{"formula": "amorphous HfO2 with 6.7 OH per nm², carrying the product of O-H* + CoCp2 → O-Co(C5H5)* + CpH", "case": "H2 adsorbed, 1.19 nm² cell, gas at 10 Pa", "xc": "transition-state theory on ωB97M-V//r2SCAN+rVV10", "remark": "not checked against measurements; one patch of a glass that a learned potential made; the precursor's own reaction is doubtful; the reference surface relaxed to a lower form", "log10 of the equilibrium fractional coverage of the molecular (non-dissociated) precursor state at 250 °C, ignoring its reactions": -7.4}
{"formula": "bare (100) face of TiN", "case": "reaction RuO4 → RuO3* + O* at a full inhibitor layer of diethyl sulfide (bound by Et2S → C2H5S* + C2H5*; 2.2 per nm²), 1.78 nm² supercell, gas pressure 10 Pa", "xc": "transition-state theory on r2SCAN+rVV10", "remark": "not checked against measurements; an unconfirmed saddle; its electronic state is in doubt; other bonds change too; with estimated vibrations", "log10 of the net rate per site in s⁻¹ at 150 °C, for this reaction in the absence of competing ones": 4.3, "log10 of the net rate per site in s⁻¹ at 250 °C, for this reaction in the absence of competing ones": 4.2, "log10 of the net rate per site in s⁻¹ at 350 °C, for this reaction in the absence of competing ones": 4.2}
{"formula": "non-crystalline SiO2 with 4.1 surface OH groups per square nanometer", "case": "reaction AlH3(NMe3) → AlH3* + NMe3 (AlH3(NMe3) = trihydrido(trimethylamine)aluminium) at a full inhibitor layer of (dimethylamino)trimethylsilane (bound by SiMe3(NMe2) + H* → SiC3H9* + C2H7N; 2.8 per nm²), less one molecule per cell,, 1.45 nm² supercell, gas pressure 10 Pa", "xc": "transition-state theory on r2SCAN+rVV10", "remark": "not checked against measurements; from a constrained structure, not a true saddle; one patch of a glass that a learned potential made; the products lie above the transition state; the slab has a lower form; with estimated vibrations", "Arrhenius activation energy of the reaction from the adsorbed state at 250 °C [eV]": 0.51, "log10 of the frequency factor for reaction of the adsorbed molecule in s⁻¹ at 250 °C": 12.7, "log10(k/s⁻¹) from the adsorbed state at 250 °C": 7.8, "log10 of the reaction probability per surface collision at 250 °C": -5.2}
{"formula": "bare (0001) face of ruthenium", "case": "reaction [C4H10O3Si]H* + HfCp(NMe2)3 → [C4H10O3Si]Hf(C5H5)(NMe2)2* + HNMe2 (HfCp(NMe2)3 = (cyclopentadienyl)tris(dimethylamido)hafnium) at a full inhibitor layer of butyltrihydroxysilane (bound by Si(nBu)(OH)3 → SiC4H11O3* + ½ H2; 5.1 per nm²), less one molecule per cell,, 1.57 nm² supercell, gas pressure 10 Pa", "xc": "transition-state theory on optB88-vdW//r2SCAN+rVV10", "remark": "not checked against measurements; a product has no bond to the surface, and might desorb; an unconfirmed saddle; the reference layer relaxed to a lower form; the separated products may be too high; with estimated vibrations", "log10 of the net rate per site in s⁻¹ at 150 °C, for this reaction in the absence of competing ones": -10.3, "log10 of the net rate per site in s⁻¹ at 250 °C, for this reaction in the absence of competing ones": -9.7, "log10 of the net rate per site in s⁻¹ at 350 °C, for this reaction in the absence of competing ones": -9.2}
{"formula": "bare (110) face of tungsten", "case": "reaction Y(MeCp)3 → C18H20Y* + H* (by C-H scission; Y(MeCp)3 = tris(methylcyclopentadienyl)yttrium) at a full inhibitor layer of (dimethylamino)trimethylsilane (bound by SiMe3(NMe2) → SiC5H14N* + ½ H2; 2.0 per nm²), 1.48 nm² of surface per supercell", "xc": "r2SCAN+rVV10", "remark": "not checked against measurements; the inhibitors move aside, over an unknown barrier", "energy of the transition state with respect to the separated reactants [eV]": 0.49, "surface reaction barrier starting from the adsorbed state [eV]": 1.27, "shift of the transition-state energy by the inhibitor, inhibited less uninhibited surface, each at its best site [eV]": 4.27, "ΔE_rxn (separated reactants → adsorbed products) [eV]": -0.37}
{"formula": "bare (110) face of copper", "case": "reaction [C6H6N]* + HfCl4 → Cl* + [C6H6N]HfCl3* at a full inhibitor layer of aniline (bound by aniline → C6H6N* + ½ H2; 3.7 per nm²), 1.08 nm² of surface per supercell", "xc": "optB88-vdW//r2SCAN+rVV10", "remark": "not checked against measurements", "ΔE_rxn (separated reactants → adsorbed products) [eV]": -0.67}